Simulation summary

With r2SCAN+rVV10, we obtain for Ga2Al3P3As2 (R3m) (+1% biaxial strain in the (0001) plane, other dimensions held) an energy relative to the unstrained cell of 2.763 meV/atom and a mean in-plane stress, positive in tension of 2.040 GPa.

Calculations on RhPtZnGa (Pmmm) with DFT (PBEsol) yield a volume of 14 Å³/atom.

Calculations on Sr2TiNbO6 (I4/m) with DFT (PBEsol) yield a calculated band gap of 0.0 eV.

With hybrid DFT (HSE06), we obtain for CdZnSnSe4 (I-4) (+2% biaxial strain in the (001) plane) a calculated smallest direct gap of 1.757 eV.

Calculations on LiIrBiAsO6 (R3) with MACE-MPA-0 (machine-learned potential) yield an elastic constant C44 of 25.87 GPa, a highest zone-centre vibration of the computed cell of 539.1 cm⁻¹, a Poisson's ratio (Hill average) of 0.308, a longitudinal speed of sound in a polycrystal of 4.042 km/s, a transverse speed of sound in a polycrystal of 2.130 km/s and an elastic Debye temperature of 304.0 K.

Calculations on Au2CrO2 (P-3m1) with CHGNet 0.3.0 (machine-learned potential) yield a volume of 14 Å³/atom.

With DFT (r2SCAN), we obtain for AgLaPtAu (R3m) a density of 11.87 g/cm³, a mean distance to the nearest neighbour of 2.850 Å, a lattice constant a of 4.646 Å, a lattice constant c of 14.35 Å and a mean distance from the Ag site to its 6 nearest neighbours of 2.779 Å.

Calculations on ordered Cd0.4Zn0.6Te (I-4m2) (+2.4% shear strain between [100] and [001]) with hybrid DFT (HSE06) yield a calculated band gap of 1.8 eV. Measurements on Cd0.4Zn0.6Te (alloy, zinc blende, F-43m) find an optical gap of 1.7 eV (film, direct; thermally evaporated, annealed at 400 C in Ar, UV-VIS-NIR spectroscopy).

Calculations on PSF3 (Pmn21) with rVV10 yield an electron effective mass of 0.61 m_e.

With DFT (r2SCAN), we obtain for CsPSSe2 (Immm) (-1.6% uniaxial strain along [100]) an energy relative to the unstrained cell of 0.768 meV/atom and a uniaxial stress, positive in tension of -0.470 GPa.

With PET-MAD-S 1.6 (machine-learned potential), we obtain for Mg2ZnSeTe2 (I-4m2) a volume of 29 Å³/atom.

With r2SCAN+rVV10, we obtain for Sc3Co2Ni (P4/mmm) a volume of 15 Å³/atom.